With rev-vdW-DF2, we obtain for orthorhombic intermetallic La2Zr2BiPb (space group Imma) (remark: doubtful: it includes the strain energy of another functional's geometry) a mixing energy relative to LaZrBi and LaZrPb in the P4/nmm structure of -3.535 meV atom⁻¹.